First-principles data

At the optPBE-vdW level, the (11-20) face of La3As2S (P-3m1) (film 12.8 angstroms in thickness) (remark: doubtful) shows a near-Fermi-level density of states (DOS, window half-width ≈ 0.2 eV) of 0.479 states/eV per atom.

At the r²SCAN level, FeRhNi2 (I4/mmm) shows a near-Fermi-level density of states (DOS, window half-width ≈ 0.2 eV) of 0.434 states/eV per atom, a mean Fermi speed of 4.479 10⁵ m/s, a DOS spin polarization near EF of -25.61 %, a Voigt–Reuss–Hill shear modulus of 97.06 GPa, a Hill-averaged Young's modulus of 253.7 GPa and an elastic constant C11 of 287.3 GPa.

According to LDA, Ag5Cu3 (C2/m) has a near-Fermi-level density of states (DOS, window half-width ≈ 0.2 eV) of 0.269 states/eV per atom.

According to BEEF-vdW, the (10-10) surface of Sc6IrAs2 (P-62m) (6.3 Å film) has a near-Fermi-level density of states (DOS, window half-width ≈ 0.2 eV) of 1.085 states/eV per atom.